DFT results

HSE06 on r²SCAN geometries predicts that an In atom (neighbours O at 2.05, 2.10, 2.11, 2.13 and 2.14 Å; nearest metal In at 3.19 Å; 3.24 Å from the defect) at interstitial H (charge 0; as H on metal; nearest metals Zn at 1.8 Å, Ga at 3.1 Å, Zn at 3.2 Å, In at 3.2 Å and In at 3.3 Å) in amorphous InGaZnO4 of low density (5.24 g/cm³) (remark: a learned potential made the glass; this form is never the stable one in HSE06) has a site-projected s spin magnetisation (PAW sphere) of -0.001 electrons, an on-site p spin magnetisation within the PAW radius of -0.001 electrons and a d-orbital spin population in the atom's PAW sphere of 0.000 electrons.